Calculated properties

Q: What does DFT-PBEsol give for the (100) surface of Pd3AuIn in Cmcm (4.6 Å film)?
A: The vacuum work function is 5.10 eV.